{"formula": "4H-carborundum", "case": "point defect In(C), 4H phase, 1×10²⁰ cm⁻³ defects on C h sites, charge state -1, without free-carrier scattering", "xc": "r²SCAN + T-matrix and Boltzmann transport", "remark": "this method missed its lab check on dopants that give free carriers; the defect's scattering is probably a little low", "300 K lattice thermal conductivity k_⊥c [W/(m·K)]": 144, "lattice contribution to the thermal conductivity in the c direction at 300 K [W/(m·K)]": 130}